We ran r2SCAN with HSE06 band edges on vanadium-site Mo in tetragonal zircon bismuth vanadium tetraoxide (remark: further charges may be stable) and found that its ZPL energy for hole capture by the 0 charge state is 3.06 eV, its reorganisation energy λ for hole capture by a centre of charge 0 is 1.02 eV, its average phonon energy ⟨ħω⟩ for hole trapping at a defect of charge 0 is 86 meV, its lower bound on the Huang–Rhys factor S for hole capture in charge state 0 is 11.8, its classical barrier ΔE_b for non-radiative hole capture in the 0 charge state is 1.02 eV and its photoluminescence peak energy for radiative recombination of a valence-band hole with the defect in charge state 0 is 2.04 eV.

We ran r2SCAN+rVV10 with HSE06 band edges on Y-site Zr in orthorhombic CsYCdSe3 in No. 63 and found that its (+1/0) thermodynamic transition level above the valence band edge is 2.00 eV, its (+1/0) thermodynamic transition level below the conduction band edge is 1.14 eV, its (0/−1) thermodynamic transition level above the valence band edge is 2.87 eV and its (0/−1) thermodynamic transition level below the conduction band edge is 0.27 eV.